DFT results

We ran ωB97M-V//r2SCAN+rVV10 on the reaction O-[C4H12NSi]* + HfCl4 → O-HfCl3* + [C4H12NSi]Cl at a full inhibitor layer of bis(dimethylamino)dimethylsilane (bound by SiMe2(NMe2)2 + H* → SiC4H12N* + C2H7N; 2.0 per nm²) on β-Si3N4(0001) with surface group densities of 6.0 nm⁻² (OH) and 6.0 nm⁻² (NH) (1.50 nm² surface unit cell) (remark: not checked against measurements; the slab has a lower form) and found that its energy of the transition state with respect to the separated reactants is 1.31 eV, its activation energy Ea referenced to the adsorbed state is 2.27 eV, its ΔE_rxn (separated reactants → adsorbed products) is -0.13 eV and its net reaction energy with reactants and products at infinite separation is 0.38 eV.

We ran ωB97X-D3(BJ) on gaseous SiF3(OMe)⁺ (doublet, cation of: trifluoro(methoxy)silane) and found that its Hirshfeld atomic charge of Si is 0.80 e, its Hirshfeld charge per F atom is -0.12 e, its Hirshfeld charge of the OMe group is 0.56 e, its Hirshfeld atomic spin population of silicon is 0.02, its Hirshfeld atomic spin population of each F is 0.00 and its integrated spin density on the MeO moiety (Hirshfeld partitioning) is 0.96.

When an O atom (bonded to 2 In and 2 Zn; 3.47 Å from the defect) at an O vacancy (charge +2; the missing O was bonded to 2 Ga and 1 Zn; nearest metals Ga at 1.9 Å, Zn at 1.9 Å, Ga at 2.0 Å, Zn at 3.2 Å and Zn at 3.3 Å) in amorphous InGaZnO4 (cooled at 3 K/ps) is calculated with LAK on r2SCAN geometries (remark: such values missed their lab check; a learned potential made the glass), the NQCC C_Q for ¹⁷O is -2.31 MHz.

We ran optB88-vdW//r2SCAN+rVV10 on an inhibitor layer of bis(dimethylamino)dimethylsilane (bound by SiMe2(NMe2)2 + H* → SiC4H12N* + C2H7N) on amorphous HfO2 surface bearing 6.7 OH groups per nm² (1.19 nm² surface unit cell) (remark: r2SCAN+rVV10 missed its lab check on layers' densities and losses; one patch of a glass that a learned potential made; sensitive to the site; the full layer is bonded otherwise than a lone molecule) and found that its differential adsorption reaction energy per molecule, 0.8 → 1.7 molecules/nm² (negative = exothermic) is -1.38 eV and its differential adsorption reaction energy per molecule, 1.7 → 2.5 molecules/nm² (negative = exothermic) is -0.69 eV.

We ran r2SCAN+rVV10 on the reaction HfCp(NMe2)3 → C11H22HfN3* + H* (by C-H scission; HfCp(NMe2)3 = (cyclopentadienyl)tris(dimethylamido)hafnium) at a full inhibitor layer of 1,3-dimethylimidazol-2-ylidene (bound by IMe → C5H7N2* + ½ H2; 3.4 per nm²) on bare W(110) (1.48 nm² cell) (remark: not checked against measurements; a product has no bond to the surface, and might desorb) and found that its ΔE_rxn (separated reactants → adsorbed products) is 0.07 eV.

We ran PBE0-D3(BJ)//ωB97X-D3(BJ) on the Mg(NH2)⁻ + Br dissociation channel of electron attachment to an isolated MgBr(NH2) molecule (remark: not checked against measurements) and found that its thermochemical reaction threshold ΔE(0 K) is 3.14 eV.

We ran r2SCAN-D4//ωB97X-D3(BJ) on IrHF2 → IrF2 + H (gas phase) (remark: not checked against measurements) and found that its bond dissociation energy (BDE) at 0 K is 3.16 eV.

When one N2 molecule in a-C:H (36 at.% H, C96H54) (solute at rest in its lowest-energy site in one amorphous cell, centred 2.86 Å from the nearest atom of the solute-free host, minimum solute–host separation r(N–H) = 2.62 Å) is calculated with r2SCAN+rVV10 (remark: the glass is a bond-switching model; for the intact gas, which may also react with the glass), the sum of the net Bader charges of the molecule's atoms is -0.02 e, the bond length of the molecule is 1.113 Å, the largest shift in position of a host atom is 0.01 Å and the E_strain (glass) is 0.00 eV.

We ran PBEsol + dilute-defect thermodynamics on interstitial Si in LaSi2 (space group I41/amd) (remark: not checked against measurements) and found that its effective E_f of the defect in stoichiometric material at low T is 2.42 eV.

When a surface Si atom (bonded to 4 Ni and Si, and to Zn of the adsorbate; 0.1 Å above the adsorbate-free surface's top heavy atom; one of 2 alike) beside intact adsorbed ZnMe2 on bare Pnma-NiSi(010) (shortest cell edge along b) (surface coverage 0.89 nm⁻²) is calculated with r2SCAN ΔSCF on r2SCAN+rVV10 geometries (remark: its lab check passed, but had no case like this; the thin slab distorts; the surface is metastable, as it has a lower form; at best metastable, as a reacted form is lower), the Si 2p3/2 core-level binding energy (CLBE, Fermi-level reference, aligned to one measured peak) is 98.94 eV, the Si 2p3/2 BE shift from the substrate signal is -0.63 eV, the Si 2p3/2 BE shift from the substrate line (initial-state part only) is -0.34 eV and the final-state (screening) contribution to the Si 2p3/2 binding energy shift from the substrate line is -0.29 eV.

When an O atom (bonded to 4 In at 2.12 to 2.37 Å) in amorphous mixed oxide of indium, gallium and zinc in the atomic proportions 10:1:1 (quenched, defect-free, sample ID 1) is calculated with r2SCAN with semicore states (remark: such values missed their lab check; a learned potential made the glass), the NQCC C_Q for ¹⁷O is 2.50 MHz.

We ran RPBE//rev-vdW-DF2 on skutterudite NiP3 (remark: not checked against measurements) and found that its harmonic formation enthalpy at 298 K relative to solid Ni and black P is -0.309 eV atom⁻¹.

We ran one-shot HSE06 on r2SCAN+rVV10 orbitals and geometries on a Pca2_1 ZrO2 (100) slab in vacuum (6 cation layers) (c as the polar axis, 1 O removed from each side per 26 Å² cell, 2 F added for every O removed) (remark: not checked against measurements; the k-mesh can miss a band edge) and found that its ionisation potential averaged over the two faces is 9.06 eV, its χ (mean of both faces) is 3.25 eV and its theoretical electronic band gap (counting any surface states) is 5.82 eV.

We ran r2SCAN+rVV10 on F-adsorbed Cu(110) (θ = 2.8 F/nm², initially adsorbate-free surface) (surface unit cell of 0.72 nm²) (remark: from a provisional projection) and found that its mean ICOHP for F-Cu pairs where the added F binds to 2 Cu is -1.62 eV and its ICOBI bond index of the F–Cu bonds, averaged over added F with Cu coordination number 2 is 0.17.

We ran transition-state theory on r2SCAN+rVV10 on the reaction Si-O + H2O → Si-OH + H-O of one molecule with one Si-O bond in amorphous La2Si2O7 (at one 1.62 Å bond picked for a low product, with the attacked Si bonded to 4 O, and the leaving O to 1 Si and 2 La at angles of 100° and 145° to the bond) (remark: not checked against measurements; a learned potential made the glass; other bonds change too; may be several orders of magnitude too high; the search is unsure in glasses with a metal; includes the molecule's move from another atom, where it may react more easily; a higher saddle may lie on the way; no tunnelling or back reaction) and found that its log₁₀ of the elementary-step rate constant in s⁻¹ once the molecule has reached the bond, at 25 °C is -7.3.

We ran detailed balance with unit sticking on rev-vdW-DF2 on adsorbed CH3C(CH3)O on Ir(111) (remark: this method missed its lab check on binding energies) and found that its log10(k_des/s⁻¹) at 200 °C is 10.6, its log10(k_des/s⁻¹) at 300 °C is 12.0 and its log10(k_des/s⁻¹) at 400 °C is 13.0.

We ran HSE06 on r2SCAN+rVV10 geometries on a free-standing Hf0.5Zr0.5O2 slab (parent phase: monoclinic P21/c, orientation: (100), cation layers: 6) (alternating Hf/Zr layers, 1 substitution(s) of 2 Cl for one O per 27 Å² cell on each side) (remark: this method missed its lab check; the k-mesh can miss a band edge) and found that its depth of the bulk valence band maximum below the average of the two surface vacuum levels is 9.78 eV.

We ran rev-vdW-DF2//r2SCAN+rVV10 on the reaction [C4H9S]* + Ru(EtCp)(dmpd) → dmpd* + [C4H9S]Ru(EtCp) (Ru(EtCp)(dmpd) = (2,4-dimethylpentadienyl)(ethylcyclopentadienyl)ruthenium) at a full inhibitor layer of butanethiol (bound by BuSH → C4H9S* + ½ H2; 5.7 per nm²) on clean Ru(0001) (1.57 nm² surface unit cell) (remark: not checked against measurements; from a constrained structure, not a true saddle) and found that its energy of the transition state with respect to the separated reactants is 7.01 eV and its activation energy Ea referenced to the adsorbed state is 7.45 eV.

When interstitial C at the coincidence interface of NiAl(110) with two sheets of graphene (one solute atom per 1.04 nm², matched at 9:20 surface cells, rotated by 30°, graphene strained by 0.8% and -1.2%) is calculated with rev-vdW-DF2 (remark: the same calculation in r2SCAN missed its lab check; an idealized interface, with no sites tried inside the graphene), the segregation-induced change in the ideal work of separation per solute atom left on the graphene side (Rice-Wang, negative = embrittling) is 5.29 eV.

When rutile TiO2 with 2 Sc for Ti and 1 O vacancy in 8 formula units (lowest arrangement found, (001) film at -2% biaxial strain, space group Imm2) is calculated with r2SCAN+rVV10 (remark: not checked against measurements), the average Ti bond length is 1.904 Å, the shortest bond distance involving titanium is 1.767 Å, the effective coordination number (ECoN) of Ti is 5.2, the maximum Ti displacement from the ideal position is 0.39 Å, the average Sc bond length is 2.088 Å and the shortest bond distance involving scandium is 2.050 Å.

When single Ag atom on suspended single-layer 1T-HfS2 with one V_S in the top face is calculated with RPBE on r2SCAN+rVV10 geometries (remark: the same calculation in r2SCAN+rVV10 missed its lab check), the depth of the deepest binding site below the free-atom energy (positive if bound) is 2.16 eV, the energy at the penetration transition state, referenced to the free atom is 1.36 eV, the ΔE_min (ref. adatom on pristine sheet) is -1.47 eV and the energy of the penetration transition state referenced to the adatom on the pristine sheet is 2.05 eV.

We ran r2SCAN meta-GGA on an O atom (bonded to 2 In, 1 Ga and 1 Zn; 3.25 Å from the defect) at an O vacancy (charge 0; the missing O was bonded to 1 In, 1 Ga and 2 Zn; nearest metals Zn at 1.6 Å, In at 1.9 Å, Zn at 2.3 Å, Ga at 2.5 Å and Zn at 3.2 Å) in amorphous mixed oxide of indium, gallium and zinc in the atomic proportions 1:1:2 (remark: such values missed their lab check; a learned potential made the glass; it may ionize in a larger cell; includes a lasting rearrangement of the glass; the sign means little, as η is near 1) and found that its NQCC C_Q for ¹⁷O is 2.74 MHz and its electric-field-gradient (EFG) asymmetry η is 0.98.

When 3C-SiC (F-43m) with Al on 3.7% of the Si sites (1.8×10²¹ cm⁻³) (periodic array of neutral dopants, at the undoped r2SCAN lattice, no spin-orbit coupling) is calculated with TASK on r2SCAN geometries (remark: not checked against measurements), the ΔEV on doping (host-core aligned) is 0.129 eV, the valence-band-edge spectral weight after doping is 88 %, the Al character at the top of the valence band is 3.0 %, the dopant-induced CB edge shift (host-core reference) is 0.087 eV, the conduction-band-edge spectral weight after doping is 99 % and the atom-projected weight of Al at the conduction band edge EC is 1.6 %.

When polar orthorhombic (Pca21) ZrO2 with Y on 3.12% of the cation sites and Nb on 3.12% of the cation sites (stress-free, one quasi-random Zr30YNbO64 cell, single domain, axis 1 the long one and 3 along the polarization as counted from fluorite) is calculated with DFT-LDA (remark: not checked against measurements), the d33 piezoelectric coefficient is -3.6 pm/V, the d31 piezoelectric coefficient is -1.0 pm/V, the d32 piezoelectric coefficient is -2.8 pm/V, the d15 piezoelectric coefficient is -2.1 pm/V, the d24 piezoelectric coefficient is 9.3 pm/V and the effective thin-film piezoelectric constant d33,f, clamped in plane, along c is -4.90 pm/V.